{"compound": "argon–iron neutral-atom pair in isolation", "system": "lowest state identified, atoms colliding head-on, vs. initial relative kinetic energy", "method": "scalar-relativistic PBE0", "remark": "not checked against measurements", "apsis of the collision at 1000 eV [Å]": 0.4834, "apsis of the collision at 3000 eV [Å]": 0.3241}
{"compound": "an isolated pair of neutral Nb and Lu atoms", "system": "lowest electronic state found, head-on collision, by centre-of-mass energy", "method": "scalar-relativistic r2SCAN", "remark": "not checked against measurements", "apsis of the collision at 1000 eV [Å]": 0.696, "apsis of the collision at 3000 eV [Å]": 0.515}
{"compound": "rhodium–thallium neutral-atom pair in isolation", "system": "lowest state identified, atoms colliding head-on, vs. initial relative kinetic energy", "method": "scalar-relativistic PBE0", "remark": "not checked against measurements; lacks spin-orbit coupling, which matters here", "apsis of the collision at 1 eV [Å]": 2.028, "apsis of the collision at 3 eV [Å]": 1.929, "apsis of the collision at 10 eV [Å]": 1.745, "apsis of the collision at 30 eV [Å]": 1.527, "apsis of the collision at 100 eV [Å]": 1.253}
{"compound": "scandium–strontium neutral-atom pair in isolation", "system": "lowest state identified, atoms colliding head-on, vs. initial relative kinetic energy", "method": "scalar-relativistic ωB97M-V", "remark": "not checked against measurements", "apsis of the collision at 1 eV [Å]": 2.641, "apsis of the collision at 3 eV [Å]": 2.154, "apsis of the collision at 10 eV [Å]": 1.721, "apsis of the collision at 30 eV [Å]": 1.403, "apsis of the collision at 100 eV [Å]": 1.079, "apsis of the collision at 300 eV [Å]": 0.817}
{"compound": "vanadium–zinc neutral-atom pair in isolation", "system": "lowest state identified, atoms colliding head-on, vs. initial relative kinetic energy", "method": "scalar-relativistic PBE0", "remark": "not checked against measurements", "apsis of the collision at 1 eV [Å]": 2.032, "apsis of the collision at 3 eV [Å]": 1.829, "apsis of the collision at 10 eV [Å]": 1.525, "apsis of the collision at 30 eV [Å]": 1.246, "apsis of the collision at 100 eV [Å]": 0.968, "apsis of the collision at 300 eV [Å]": 0.731}
{"compound": "an isolated pair of neutral Tl and Pb atoms", "system": "lowest electronic state found, head-on collision, by centre-of-mass energy", "method": "scalar-relativistic CCSD(T)", "remark": "not checked against measurements", "apsis of the collision at 300 eV [Å]": 1.083}
{"compound": "an isolated pair of neutral Mg and Al atoms", "system": "lowest electronic state found, head-on collision, by centre-of-mass energy", "method": "scalar-relativistic ωB97M-V", "remark": "not checked against measurements", "apsis of the collision at 1 eV [Å]": 2.185, "apsis of the collision at 3 eV [Å]": 1.917, "apsis of the collision at 10 eV [Å]": 1.498, "apsis of the collision at 30 eV [Å]": 1.108, "apsis of the collision at 100 eV [Å]": 0.802, "apsis of the collision at 300 eV [Å]": 0.587}
{"compound": "neutral F atom interacting with a second neutral F atom in vacuum", "system": "lowest state identified, atoms colliding head-on, vs. initial relative kinetic energy", "method": "scalar-relativistic r2SCAN", "remark": "not checked against measurements", "apsis of the collision at 1000 eV [Å]": 0.2803, "apsis of the collision at 3000 eV [Å]": 0.1562}
{"compound": "germanium–tantalum neutral-atom pair in isolation", "system": "lowest state identified, atoms colliding head-on, vs. initial relative kinetic energy", "method": "scalar-relativistic CCSD(T)", "remark": "not checked against measurements; lacks spin-orbit coupling, which matters here", "apsis of the collision at 1 eV [Å]": 1.846, "apsis of the collision at 3 eV [Å]": 1.769, "apsis of the collision at 10 eV [Å]": 1.610, "apsis of the collision at 30 eV [Å]": 1.391, "apsis of the collision at 100 eV [Å]": 1.123}
{"compound": "arsenic–lutetium neutral-atom pair in isolation", "system": "lowest state identified, atoms colliding head-on, vs. initial relative kinetic energy", "method": "scalar-relativistic ωB97M-V", "remark": "not checked against measurements", "apsis of the collision at 1 eV [Å]": 1.916, "apsis of the collision at 3 eV [Å]": 1.829, "apsis of the collision at 10 eV [Å]": 1.643, "apsis of the collision at 30 eV [Å]": 1.406, "apsis of the collision at 100 eV [Å]": 1.134, "apsis of the collision at 300 eV [Å]": 0.893}
{"compound": "oxygen–strontium neutral-atom pair in isolation", "system": "lowest state identified, atoms colliding head-on, vs. initial relative kinetic energy", "method": "scalar-relativistic r2SCAN", "remark": "not checked against measurements", "apsis of the collision at 1000 eV [Å]": 0.4274, "apsis of the collision at 3000 eV [Å]": 0.2773}
{"compound": "vanadium–iridium neutral-atom pair in isolation", "system": "lowest state identified, atoms colliding head-on, vs. initial relative kinetic energy", "method": "scalar-relativistic Hartree-Fock", "remark": "not checked against measurements", "apsis of the collision at 300 eV [Å]": 0.851, "apsis of the collision at 1000 eV [Å]": 0.637, "apsis of the collision at 3000 eV [Å]": 0.4568}
{"compound": "strontium–thallium neutral-atom pair in isolation", "system": "lowest state identified, atoms colliding head-on, vs. initial relative kinetic energy", "method": "scalar-relativistic LDA", "remark": "not checked against measurements; lacks spin-orbit coupling, which matters here", "apsis of the collision at 1 eV [Å]": 2.388, "apsis of the collision at 3 eV [Å]": 2.175, "apsis of the collision at 10 eV [Å]": 1.868, "apsis of the collision at 30 eV [Å]": 1.563, "apsis of the collision at 100 eV [Å]": 1.240}
{"compound": "arsenic–hafnium neutral-atom pair in isolation", "system": "lowest state identified, atoms colliding head-on, vs. initial relative kinetic energy", "method": "scalar-relativistic MP2", "remark": "not checked against measurements", "apsis of the collision at 300 eV [Å]": 0.893, "apsis of the collision at 1000 eV [Å]": 0.665}
{"compound": "silicon–zinc neutral-atom pair in isolation", "system": "lowest state identified, atoms colliding head-on, vs. initial relative kinetic energy", "method": "scalar-relativistic PBE0", "remark": "not checked against measurements", "apsis of the collision at 1000 eV [Å]": 0.4663, "apsis of the collision at 3000 eV [Å]": 0.3115}
{"compound": "an isolated pair of neutral La and Hg atoms", "system": "lowest electronic state found, head-on collision, by centre-of-mass energy", "method": "scalar-relativistic ωB97M-V", "remark": "not checked against measurements", "apsis of the collision at 1 eV [Å]": 2.479, "apsis of the collision at 3 eV [Å]": 2.233, "apsis of the collision at 10 eV [Å]": 1.913, "apsis of the collision at 30 eV [Å]": 1.607, "apsis of the collision at 100 eV [Å]": 1.294, "apsis of the collision at 300 eV [Å]": 1.039}
{"compound": "cobalt–lutetium neutral-atom pair in isolation", "system": "lowest state identified, atoms colliding head-on, vs. initial relative kinetic energy", "method": "scalar-relativistic PBE0", "remark": "not checked against measurements", "apsis of the collision at 1 eV [Å]": 1.687, "apsis of the collision at 3 eV [Å]": 1.587, "apsis of the collision at 10 eV [Å]": 1.433, "apsis of the collision at 30 eV [Å]": 1.255, "apsis of the collision at 100 eV [Å]": 1.035, "apsis of the collision at 300 eV [Å]": 0.835}
{"compound": "an isolated pair of neutral Be and O atoms", "system": "lowest electronic state found, head-on collision, by centre-of-mass energy", "method": "scalar-relativistic LDA", "remark": "not checked against measurements", "apsis of the collision at 1000 eV [Å]": 0.1797, "apsis of the collision at 3000 eV [Å]": 0.0912}
{"compound": "an isolated pair of neutral K and Lu atoms", "system": "lowest electronic state found, head-on collision, by centre-of-mass energy", "method": "scalar-relativistic LDA", "remark": "not checked against measurements", "apsis of the collision at 1000 eV [Å]": 0.594, "apsis of the collision at 3000 eV [Å]": 0.4242}
{"compound": "boron–indium neutral-atom pair in isolation", "system": "lowest state identified, atoms colliding head-on, vs. initial relative kinetic energy", "method": "scalar-relativistic LDA", "remark": "not checked against measurements", "apsis of the collision at 1 eV [Å]": 1.601, "apsis of the collision at 3 eV [Å]": 1.508, "apsis of the collision at 10 eV [Å]": 1.320, "apsis of the collision at 30 eV [Å]": 1.081, "apsis of the collision at 100 eV [Å]": 0.816, "apsis of the collision at 300 eV [Å]": 0.606}
{"compound": "molybdenum–palladium neutral-atom pair in isolation", "system": "lowest state identified, atoms colliding head-on, vs. initial relative kinetic energy", "method": "scalar-relativistic PBE0", "remark": "not checked against measurements", "apsis of the collision at 1000 eV [Å]": 0.688, "apsis of the collision at 3000 eV [Å]": 0.4875}
{"compound": "neutral Zr atom interacting with a second neutral Zr atom in vacuum", "system": "lowest state identified, atoms colliding head-on, vs. initial relative kinetic energy", "method": "scalar-relativistic LDA", "remark": "not checked against measurements", "apsis of the collision at 1000 eV [Å]": 0.650, "apsis of the collision at 3000 eV [Å]": 0.4654}
{"compound": "chlorine–tungsten neutral-atom pair in isolation", "system": "lowest state identified, atoms colliding head-on, vs. initial relative kinetic energy", "method": "scalar-relativistic LDA", "remark": "not checked against measurements", "apsis of the collision at 300 eV [Å]": 0.822, "apsis of the collision at 1000 eV [Å]": 0.588, "apsis of the collision at 3000 eV [Å]": 0.4167}
{"compound": "arsenic–technetium neutral-atom pair in isolation", "system": "lowest state identified, atoms colliding head-on, vs. initial relative kinetic energy", "method": "scalar-relativistic ωB97M-V", "remark": "not checked against measurements", "apsis of the collision at 1 eV [Å]": 1.784, "apsis of the collision at 3 eV [Å]": 1.708, "apsis of the collision at 10 eV [Å]": 1.560, "apsis of the collision at 30 eV [Å]": 1.362, "apsis of the collision at 100 eV [Å]": 1.106, "apsis of the collision at 300 eV [Å]": 0.862}